Formula	Space group	Case	Functional	Result
monoclinic Sn2Cd3Se3TeS	Cm, No. 8	lattice parameters set to Cd3Zn2Se3TeS values	HSE06	average nearest-neighbour interatomic distance 2.609 angstrom; mean distance d_avg of the 4 nearest atoms from the Sn site 2.850 angstrom
tetragonal PdTa2Sb3	P-4m2, No. 115	lattice parameters set to Hf2PdSb3 values	r2SCAN	average nearest-neighbour interatomic distance 2.907 angstrom; mean distance d_avg of the 9 nearest atoms from the Ta site 2.980 angstrom
orthorhombic Co13Rh3	Cmm2, No. 35	under biaxial strain of +2% in the (010) plane, other dimensions fixed	PBEsol	average nearest-neighbour interatomic distance 2.484 angstrom; min. Rh–1NN distance 2.498 angstrom; longest center-to-vertex distance in the Rh coordination polyhedron 2.697 angstrom
tetragonal TaFeLaBaO6	I-4, No. 82	-2.4% [100] uniaxial strain, lateral dimensions fixed	PBEsol	average nearest-neighbour interatomic distance 2.106 angstrom; min. O–1NN distance 1.981 angstrom; longest center-to-vertex distance in the O coordination polyhedron 2.082 angstrom
monoclinic SrClI	C2/m, No. 12	lattice parameters set to CaClI values	r2SCAN+D3(BJ)	average nearest-neighbour interatomic distance 2.945 angstrom; mean distance d_avg of the 3 nearest atoms from the Sr site 2.828 angstrom
orthorhombic Ga3InTi2Dy	Fmm2, No. 42	+1.8% shear deformation between [001] and [010]	PBEsol	average nearest-neighbour interatomic distance 2.727 angstrom; min. Ti–1NN distance 2.713 angstrom; longest center-to-vertex distance in the Ti coordination polyhedron 2.866 angstrom
SiBr3	R-3	on the lattice of SiI3	HSE06+D3	average nearest-neighbour interatomic distance 2.201 angstrom; average distance from the Br site to the atoms in its nearest-neighbour shell 2.201 angstrom
monoclinic ZrV3S3Se5	Cm, No. 8	lattice parameters set to Hf3ZrS3Se5 values	r2SCAN+D3(BJ)	average nearest-neighbour interatomic distance 2.464 angstrom; mean distance d_avg of the 6 nearest atoms from the V site 2.527 angstrom
trigonal thallium(I) telluride	P-3m1, No. 164	under biaxial strain of +4.5% in the (0001) plane, other dimensions fixed	HSE06	average nearest-neighbour interatomic distance 3.315 angstrom; min. Tl–1NN distance 3.315 angstrom; longest center-to-vertex distance in the Tl coordination polyhedron 3.792 angstrom
monoclinic BiLuH2O2S2	Pm, No. 6	lattice parameters set to YLuH2O2S2 values	HSE06	average nearest-neighbour interatomic distance 1.736 angstrom; mean distance d_avg of the 3 nearest atoms from the Bi site 2.492 angstrom
rhombohedral Ga4SbBi3	R3m, No. 160	+1.12% shear deformation between [1-100] and [0001]	r2SCAN	average nearest-neighbour interatomic distance 2.710 angstrom
CoNi7B4	Amm2	+2% uniaxial strain along [001], other dimensions held	PBEsol	average nearest-neighbour interatomic distance 2.094 angstrom; min. Ni–1NN distance 2.110 angstrom; longest center-to-vertex distance in the Ni coordination polyhedron 2.702 angstrom